Calculated properties

Calculations on ScN (Fm-3m, #225) with LDA yield a density of states within about 0.4 eV of the Fermi energy of 0.043 states/eV per atom.
With LDA, we obtain for the neutral point defect V_Ga in AlGaLa₂O₆ (C2/m, #12) (40-atom cell) an average nearest-neighbor outward relaxation at the defect site of 0.076 angstrom and a maximum atomic displacement in the host lattice of 0.144 angstrom.